Simulation summary

[RPBE] fluorite CoSi₂ Σ17 (1 5̄ 5)/(7̄ 1̄ 1) asymmetric 61.9° grain boundary doped with interstitial oxygen, 77 sites prescreened with a machine-learned potential, this one at rank 70 from the most stable, 0.99 solute atoms per square nanometre (remark: not checked against measurements; may depend on the cell's size): energy change on segregation from the most stable site in bulk CoSi₂ (negative for binding) = 0.64 eV